Manganese incorporated on the silver sublattice in AgCu₂PS₄ (space group Pmn2₁) (1 out of 4) was studied in r2SCAN, where its total magnetization of the cell equals 4 Bohr magnetons and its largest single-site spin moment (m_max) equals 3.956 Bohr magnetons.
Within PBEsol, the CaY₅Se₆(010) surface (space group C2/m) (12.1 Å thick) is found to have a calculated bandgap of 0.00 eV.
Within PET-OMAD-S (machine-learned potential), Nb₃W₂Mo₂ (space group R3̄m) is found to have a min. optical phonon freq. at Γ (imag. as negative) of 123.0 cm-1.
Within PET-OMat-S (machine-learned potential), the IrCo(100) surface (space group Pnma) (9.1 Å thick) is found to have a surface formation energy of 2.30 J/m^2.
the Ag₅Cu₄(010) surface (space group Fmm2) (11.8 Å thick) was studied in SCAN+rVV10, where its E_vac − EF equals 4.41 eV.
Li₂BaSiSTe₂Se (space group Cm) was studied in LDA, where its mh* (harmonic average over directions) equals 0.628 m0 and its energy relative to the composition-weighted average of Li₂BaSiSSe₃ and Li₂BaSiSTe₃ in their Cm forms equals 2.544 meV atom⁻¹.
A neutral Ga vacancy (site 3 of 7) in Ga7NP2As4 (space group P1) (28-atom cell) was studied in r2SCAN (remark: doubtful: the result may have an error that comes from the set-up or the analysis), where its mean outward NN displacement Δr around the defect equals 0.174 Å.
Within PBEsol, arsenic incorporated on the cobalt sublattice in L12 TiCo₃ (space group Pm3̄m) (1 out of 24) is found to have a cell length a of 3.539 Å.
Phosphorus incorporated on the oxygen sublattice (site 1 of 3) in caesium carbonate (Cs₂CO₃) (space group P2₁/c) (1 out of 12) was studied in r2SCAN, where its total magnetization of the cell equals 1 Bohr magnetons and its largest single-site spin moment (m_max) equals 0.196 Bohr magnetons.
SrCaPt₆Ga₄ (space group P6/mmm) was studied in HSE12+SOC, where its energy relative to the composition-weighted average of SrPt₃Ga₂ and CaPt₃Ga₂ in their P6/mmm forms equals 0.207 meV atom⁻¹.
Within rVV10, a freestanding sheet of Zr₂Sn₂S₇Se (space group Pm) (1L nanosheet) (remark: doubtful) is found to have an electron affinity (EA) of 6.29 eV.
Within PET-OMat-S (machine-learned potential), a neutral vacancy on the aluminum sublattice (site 2 of 5) in Ru₂Co₂PtAl₅ (space group P4mm) (40-site supercell, all Δμ = 0 relative to the elemental phases) is found to have a ΔEf of 3.77 eV.
CaCdC₄N₄S₄ (space group C2) was studied in PET-MAD-S 1.6 (machine-learned potential), where its Debye characteristic temperature from elastic data equals 199.8 K.
Within PBEsol, Mn₄CuS₈ (space group F4̄3m) (remark: not the ground state; without LO-TO splitting) is found to have a highest-frequency Γ mode without LO–TO splitting of 427 cm-1.
Hf₂TiN (space group Immm) was studied in MS0, where its mean density of states in a window of roughly ±0.2 eV centred on EF equals 0.530 states/eV per atom and its average Fermi velocity equals 3.616 10⁵ m/s.
Within PBEsol, nickel incorporated on the iron sublattice in iron(III) titanate (Fe₂TiO₅) (space group C2/c) (1 out of 8) is found to have a total magnetization of the cell of 2 Bohr magnetons and a largest single-site spin moment (m_max) of 3.380 Bohr magnetons.